First-principles data

- AlN, defect pair of a Zr-on-Al substitution and an O-on-N substitution, charge -1, spin 1/2, about Cs symmetry, nucleus: Zr with 1 O at 2.11 Å and 4 N at 2.11 to 2.80 Å, part of the defect and with the most spin: r²SCAN on HSE06 geometries (remark: hardly checked against measurements for such a metal; the orbital term is left out, and may be large; the isotropic part lacks core polarization; in a test radical the isotropic part was over 25% off the all-electron value) axial ⁹¹Zr hyperfine coupling b (A∥ = a + 2b) 13.5 MHz
- m-ZrO₂, defect pair of a Ta-on-Zr substitution and a N-on-O substitution, charge +1, spin 1/2, on the O site with 3 Zr at a mean 2.09 Å, about C1 symmetry, nucleus: Zr with 6 O at 2.06 to 2.25 Å and 1 N at 2.18 Å, 2.18 Å from the atom with the most spin: r²SCAN on HSE06 geometries (remark: hardly checked against measurements for such a metal; this charge is never the stable one; the isotropic part lacks core polarization; in a test radical the isotropic part was over 25% off the all-electron value) axial ⁹¹Zr hyperfine coupling b (A∥ = a + 2b) -1.30 MHz